Calculated properties

formula, symmetry, case, theory, remark, electron affinity [eV]
(100) Cs2SnBrI3 surface, #71, t_film = 14.4 Å, PBEsol, -, 3.25
diphosphorus trisulfide, #31, "two-dimensional crystal, 1-layer", r2SCAN, -, 3.49
(010) TaNbO5 surface, #11, t_film = 7.7 Å, HSE06@PBE, -, 3.29
(11-20) ordered LiNbSe1.5S0.5 surface, #156, t_film = 8.6 Å, HSE06, -, 4.24
zirconium trisulfide, #11, "two-dimensional crystal, 1-layer", HISS, -, 4.59
(11-20) ordered Mg0.8Cd0.2Te surface, #160, t_film = 4.6 Å, HLE16, -, 3.60
AgTl2VCl6, -, "(10-10) slab, around 12 Å in thickness, indices relative to the ordered structure's axes, outermost Cl exchanged for F", HSE06, doubtful, 3.52
(100) Rb2MgCl2Br2 surface, #139, t_film = 12.5 Å, PBEsol+D3(BJ), -, 2.15